DFT results

Ge (Fd-3m) doped with 0.781 at.% substitutional O (3.4×10²⁰ cm⁻³), periodic array of neutral dopants, at the undoped r2SCAN lattice, site symmetry mm2, no spin-orbit coupling, conduction band edge taken at L by r2SCAN meta-GGA (remark: not checked against measurements; another form is close in energy, and other methods may prefer it; its carriers are neither clearly free nor bound) => shift on doping of the lowest level into which the conduction band edge splits -0.096 eV, spectral weight of the lowest level into which the conduction band edge splits 21 %, shift on doping of the second-lowest level into which the conduction band edge splits -0.024 eV, spectral weight of the second-lowest level into which the conduction band edge splits 10 %, shift on doping of the third-lowest level into which the conduction band edge splits 0.034 eV, spectral weight of the third-lowest level into which the conduction band edge splits 25 %